1. the gas-phase dissociative ionization e⁻ + Nb(NtBu)H → Nb(NtBu)⁺ + H + 2 e⁻: r2SCAN-D4//ωB97X-D3(BJ) (remark: not checked against measurements) thermodynamic energy threshold E_thr at 0 K 9.24 eV
2. electron-impact dissociative attachment of POBr3 gas forming PBr3 and O⁻: B2GP-PLYP-D3(BJ)//ωB97X-D3(BJ) (remark: not checked against measurements) thermodynamic energy threshold E_thr at 0 K 3.68 eV
3. gas-phase ion-pair formation e⁻ + AlH2(NHMe) → AlH2⁻ + NHMe⁺ (rearranged) + e⁻: PBE0-D3(BJ)//ωB97X-D3(BJ) (remark: not checked against measurements) thermodynamic energy threshold E_thr at 0 K 9.22 eV
4. electron ionization of gaseous CoH(CO)3 with neutral loss of CoH(CO)2 to leave CO⁺ and 2 free electrons: r2SCAN-D4//ωB97X-D3(BJ) (remark: not checked against measurements; the double hybrid and the other functionals disagree) thermodynamic energy threshold E_thr at 0 K 15.75 eV
5. the gas-phase dissociative ionization e⁻ + TiF → Ti⁺ + F + 2 e⁻: CCSD(T)//ωB97X-D3(BJ) (remark: not checked against measurements) thermodynamic energy threshold E_thr at 0 K 12.78 eV
6. gas-phase dissociative ionization e⁻ + MoO(NMe2)2 → Mo(NMe2)2 + O⁺ + 2 e⁻: ωB97M-V//ωB97X-D3(BJ) (remark: not checked against measurements) thermodynamic energy threshold E_thr at 0 K 20.51 eV
7. gas-phase dissociative electron attachment e⁻ + TaCl5(NCMe) → TaCl4(NCMe) + Cl⁻, NCMe: acetonitrile: B2GP-PLYP-D3(BJ)//ωB97X-D3(BJ) (remark: not checked against measurements) thermodynamic energy threshold E_thr at 0 K 0.19 eV
8. gas-phase dissociative electron attachment e⁻ + Hacac → CH3C(O)CHC(CH2)OH + H⁻, parent molecule: acetylacetone (enol): PBE0-D3(BJ)//ωB97X-D3(BJ) (remark: not checked against measurements) thermodynamic energy threshold E_thr at 0 K 3.16 eV
9. the gas-phase dissociative ionization e⁻ + Al(allyl)Me2 → AlMe2 + allyl⁺ + 2 e⁻: CCSD(T)//ωB97X-D3(BJ) (remark: not checked against measurements) thermodynamic energy threshold E_thr at 0 K 11.05 eV
10. electron-impact ion-pair formation from gas-phase CHClBr2 giving CHClBr⁺ and Br⁻: r2SCAN-D4//ωB97X-D3(BJ) (remark: not checked against measurements) thermodynamic energy threshold E_thr at 0 K 7.27 eV
11. the gas-phase dissociative ionization e⁻ + InH2(NiPr2) → InH(NiPr2) + H⁺ + 2 e⁻: PBE0-D3(BJ)//ωB97X-D3(BJ) (remark: not checked against measurements) thermodynamic energy threshold E_thr at 0 K 16.53 eV
12. the gas-phase dissociative electron attachment e⁻ + CF3C≡CF → CF3CC⁻ + F, parent molecule: tetrafluoropropyne: r2SCAN-D4//ωB97X-D3(BJ) (remark: not checked against measurements) thermodynamic energy threshold E_thr at 0 K 1.70 eV